DFT results

1. Sr3CoNbO7 (space group I41cd): r²SCAN+U magnitude of e²qQ/h at the Nb site 55.8 MHz, maximum niobium nuclear quadrupole resonance (NQR) frequency 9.30 MHz
2. TlSrTeBr (space group R3m): r²SCAN+rVV10 hull distance 47 meV/atom, cohesive energy 3.57 eV atom⁻¹, ρ 5.60 g/cm3, formation energy per atom including spin-orbit coupling -1.466 eV atom⁻¹
3. LaNiIrGe2 (space group I-4m2): r2SCAN meta-GGA 5d-projected electron count per La site in the occupied bands 2.2, barycentre of the filled part of the La 5d band referenced to the Fermi energy -2.85 eV, 4f-projected electron count per La site in the occupied bands 0.2, barycentre of the filled part of the La 4f band referenced to the Fermi energy -2.10 eV, 3d-projected electron count per Ni site in the occupied bands 8.8, barycentre of the filled part of the Ni 3d band referenced to the Fermi energy -2.35 eV
4. YCu3Pd4O12 (space group Im-3): r2SCAN meta-GGA J_s 0.18 T, Fermi-level spin polarization -14 %
5. Eu2SeI2 (space group R-3m): r²SCAN+rVV10 electron effective mass m_n* (density of states) 1.6 m_e, conduction band effective density of states N_c at room temperature 5e+19 cm⁻³, energy offset of the next same-spin conduction band 1.74 eV, energy distance to the bottom of the conduction band of opposite spin 0.53 eV, hole effective mass m_h* 6.0 m_e, density of states effective mass of holes 5.6 m_e
6. ScGaSi (space group C2/m): r2SCAN meta-GGA C44 73.6 GPa, C55 66.5 GPa, C66 49.2 GPa, C15 -10.2 GPa, C25 -10.6 GPa, C35 -8.2 GPa
7. Li3PaO4 (space group I4/mmm): r²SCAN shifted to the HSE06 gap+SOC static refractive index n(0) 1.89, high-frequency dielectric constant ε_∞ 3.57, real part of the complex refractive index at 589 nm 1.92, long-wavelength Δn 0.078, birefringence Δn at 589 nm 0.080, ν_d 46
8. K5UO5 (space group C2/m): r²SCAN+U shifted to the HSE06 gap static refractive index n(0) 1.74, high-frequency dielectric constant ε_∞ 3.04, real part of the complex refractive index at 589 nm 1.78, long-wavelength Δn 0.055, birefringence Δn at 589 nm 0.055, energy at which direct absorption first reaches 1 per micrometre 4.11 eV
9. V7Ge (space group I4/mmm): r2SCAN meta-GGA Fermi-level DOS projected onto V 3d orbitals (per eV per V atom) 0.87, Fermi-level DOS projected onto Ge 4s orbitals (per eV per Ge atom) 0.025, Fermi-level DOS projected onto Ge 4p orbitals (per eV per Ge atom) 0.20
10. Y3Fe5O12 (space group Ia-3d): r²SCAN+U avg. Bader charge (Y) 2.27 e, avg. Bader charge (Fe) 1.84 e, avg. Bader charge (O) -1.34 e
11. Na2MgGeO4 (space group Pc): r²SCAN+SOC spin splitting of the valence band 0.00 meV, magnitude of the conduction-band spin splitting 0.00 meV
12. MgSnO3 (magnesium metastannate) (space group I4/mcm): GW (G0W0@r²SCAN) calculated E_gap 4.0 eV; vs experiment: MgSnO3 (phase not stated): optical gap 3.38 eV (film, direct allowed, spray-deposited from 1:1 Mg:Sn solution, annealed at 500 C, Tauc plot)